Computed values

α-NbO2 (I41/a), silicon atom occupying an oxygen lattice site, 16f position, CN = 3 (Nb), average neighbour distance 2.04 Å
functional: HSE06
remark: this charge state isn't settled
distance between Si and its nearest neighbor O in the +6 charge state: 1.67 angstrom
Si off-site displacement, q = +6: 1.73 angstrom
distance between Si and its nearest neighbor O in the +4 charge state: 1.67 angstrom
Si off-site displacement, q = +4: 1.65 angstrom
distance between Si and its nearest neighbor O in the +1 charge state: 1.73 angstrom
Si off-site displacement, q = +1: 1.51 angstrom